Computed values

Compound  Symmetry  Method  Long-wavelength index of refraction  Electronic dielectric constant  Index of refraction at 589 nm  Δn(λ → ∞)  Birefringence at 589 nm  Abbe number
RbAgH₂Cl₄  I222  r2SCAN+rVV10 shifted to the HSE06 gap  1.70  2.90  1.73  0.135  0.143  43